Calculated properties

With r2SCAN, we obtain for Li2SnH6 in P42/mnm a volume of 9.9 Å³ per atom.

With HSE06, we obtain for Al7TiV7BO28 in P1, #1 (remark: the magnetic order is undecided) a magnetic moment of 0.16 μB per atom.

Calculations on CsCu3Sc12Ge3Te12 in P-62m with r2SCAN yield a bulk modulus of 30 GPa.

With r2SCAN, we obtain for Sr8Ca8Y7Ru8O45(BO3) in P1, #1 a bulk modulus of 135 GPa.

With HSE06, we obtain for Zn4S3Cl2 in I-4m2, #119 a calculated least direct gap of 3.88 eV.

With HSE06, we obtain for CuInHfS3 in Cmcm, #63 a calculated band gap of 1.47 eV.

Calculations on Si7N8 in Imm2, #44 with r2SCAN yield a formation energy of -0.99 eV per atom.

With r2SCAN, we obtain for an Al2TeO6(021) slab in Pbcn, #60 a surface energy of 1.57 J/m².

Calculations on Mo3Pd25In4 in Fm-3m, #225 with r2SCAN (remark: the magnetic order is undecided) yield a largest atomic moment of 0.45 μB, a magnetisation of 0.07 T, a size of the spin polarisation at Fermi level of 8 % and a lead of parallel spins over the best other order of 0.0 meV per magnetic atom.

Calculations on KCo2ThN2 in P42/mcm, #132 (double counting: following, kelvin: 600) with r2SCAN+DMFT at 600 K, paramagnetic yield a paramagnet's gap by DMFT of 0.0 eV, a paramagnet's largest lasting local moment along one axis by DMFT of 1.30 μB and a largest instantaneous local moment along one axis by DMFT of 1.74 μB.

With r2SCAN, we obtain for YInTe2 in R-3m, #166 a formation energy of -1.16 eV per atom.

With r2SCANh, we obtain for Ca24HgSn3O32 in Pm-3m (remark: the magnetic order is undecided) a largest atomic moment of 0.37 μB and a magnetisation of 0.03 T.

Calculations on ScAl2Te4 in P63mc with rev-vdW-DF2 yield a volume of 30.8 Å³ per atom.

With PBEsol, we obtain for Hf5TlB8Bi in P3m1, #156 a density of 12.03 g/cm³, an energy above competing phases of 48 meV/atom and a states at Fermi level of 0.11 per eV per atom.

With the study of doping limits (r2SCAN+rVV10, against HSE06's band edges), we obtain for half-Heusler ZrRuTe a p-type doping limit above the valence-band top of 0.02 eV and a n-type doping limit below the conduction-band bottom of 0.22 eV.

With r2SCAN, we obtain for GeV2O7 in P-421m a bulk modulus of 38 GPa.

Calculations on a Hf2Zr2N5H(10-1) slab in C2, #5 with PBEsol yield a work function of 2.59 eV.

With r2SCAN+rVV10, we obtain for V2O5 in P4/nmm, #129 an electron self-trapping energy of 0.15 eV and a depth of the self-trapped electron's level of 0.62 eV.

With r2SCAN, we obtain for Tb2Pd2Sn in P4/mbm, #127 a density of 9.84 g/cm³, an energy above competing phases of -13 meV/atom and a states at Fermi level of 0.50 per eV per atom.

Calculations on Ni9Rh2O13 in C2/m, #12 with r2SCAN yield a magnetic moment of 0.00 μB per atom.

With r2SCAN+U, we obtain for Ni2Te3O8 in C2/c, #15 a shear modulus of 38 GPa and a Young's modulus of 94 GPa.

Calculations on LiCu4Cd10Ga5S20 in I-4, #82 with HSE06 yield a calculated band gap with spin-orbit coupling of 1.93 eV.

Calculations on a HfZr2Ge(111) slab in P42/n, #86 with PBEsol yield a surface energy of 1.99 J/m².

With r2SCAN, we obtain for Ba6Si2O9S in Fm-3m a formation energy of -3.00 eV per atom.